[DFT (r2SCAN)] KAgY2F8 (space group Pmmm): 2p-projected electron count per F site in the occupied bands = 5.6, centroid of the occupied F 2p PDOS (E_VBM = 0) = -3.51 eV
[r²SCAN+U] Fe4 O15 Sr5 W1 (space group C2/m): 3d-projected electron count per Fe site in the occupied bands = 5.6, centroid of the occupied Fe 3d PDOS (E_VBM = 0) = -5.73 eV, 5d-projected electron count per W site in the occupied bands = 3.0, centroid of the occupied W 5d PDOS (E_VBM = 0) = -5.20 eV, 2p-projected electron count per O site in the occupied bands = 5.1, centroid of the occupied O 2p PDOS (E_VBM = 0) = -2.73 eV
[r²SCAN+U] F7 Mo1 Rb3 (space group Cm): 4p-projected electron count per Rb site in the occupied bands = 6.0, centroid of the occupied Rb 4p PDOS (E_VBM = 0) = -9.38 eV, 4d-projected electron count per Mo site in the occupied bands = 3.4, centroid of the occupied Mo 4d PDOS (E_VBM = 0) = -3.56 eV, 2p-projected electron count per F site in the occupied bands = 5.7, centroid of the occupied F 2p PDOS (E_VBM = 0) = -3.67 eV
[DFT (r2SCAN)] Ba4GaSbO8 (space group Cmmm): 5s-projected electron count per Sb site in the occupied bands = 0.7, centroid of the occupied Sb 5s PDOS (E_VBM = 0) = -7.75 eV, 5p-projected electron count per Sb site in the occupied bands = 1.1, centroid of the occupied Sb 5p PDOS (E_VBM = 0) = -4.32 eV, 2p-projected electron count per O site in the occupied bands = 5.2, centroid of the occupied O 2p PDOS (E_VBM = 0) = -1.61 eV